{"compound": "reaction Ni(CH2CHCH2)(Cp)* → Ni(Cp)* + CH2CHCH2* on Al/Ni-terminated NiAl(110) precovered with 2.1 CH3CH(CH2)CH3 per nm²", "system": "lateral cell area: 0.94 nm²", "method": "r2SCAN+rVV10//rev-vdW-DF2", "remark": "the same calculation in rev-vdW-DF2 missed its lab check on clean surfaces' barriers; the path may rise further; only an estimate, as no saddle converged", "activation energy from the adsorbed reactant [eV]": 0.65, "transition-state energy referenced to the vapour-phase reactant [eV]": -0.18}